Simulation summary

crystal & symmetry & system & functional & defect formation energy [eV] \\
\hline
InGa3P3Sb & Pmm2 & neutral Ga interstitial, 32-atom cell, from the pure elements & r2SCAN meta-GGA & 3.07 \\